Computed values

formula  symmetry  case  method  remark  result  measured
CaNi3O4  Pm-3n  phosphorus substituting for oxygen, 1 of 16 replaced  r2SCAN  -  density of states within about 0.4 eV of the Fermi level 0.292 states/eV per atom; spin polarisation near the Fermi level -3.56 %; net spin moment of the cell 1.522 μB; largest spin moment on one atom 0.262 μB  -
Pd2PTe3  P-3m1  -  r2SCAN  -  lattice constant a 7.955 Å; lattice constant c 5.104 Å; density 7.440 g/cm³; mean distance to the nearest neighbour 2.597 Å; mean distance from Pd to its 6 nearest neighbours 2.636 Å  -
Pt4NiCu4  -  (001)-oriented slab, ca. 7 Å thick, in the ordered crystal's own setting  HSE06  -  work function 5.00 eV  -
Zn7S6Te  R3m  neutral vacancy on the sulfur sublattice (site 3 of 6), 42-atom supercell, elemental reference states  r2SCAN+D3(BJ)-ATM+SOC  doubtful: it includes the strain energy of another functional's geometry  formation energy 4.41 eV  -
Ti7GaN2  Fm-3m  H substituting for N, 1 in 8  PBEsol  doubtful: the average over energy may be far from the value at the Fermi level itself, and can even change the other way  density of states within about 0.4 eV of the Fermi level 0.893 states/eV per atom  -
KBiSeTe  R3m  antimony substituting for selenium, 1 of 7 replaced  optB88-vdW  doubtful: the moment doesn't fit the electron count, so bands are partly filled on this k-mesh  net spin moment of the cell 0.690 μB; largest spin moment on one atom 0.117 μB  -
(11-20)-oriented SrCu3 surface  R-3m  t_film = 8.3 Å  r2SCAN  -  surface energy 1.03 J/m²  -
chalcopyrite CuGaS2  I-42d  -  r2SCAN  -  lattice constant a 5.320 Å; lattice constant c 10.50 Å  a = 5.35, c = 10.46 Å (chalcopyrite, 298 K)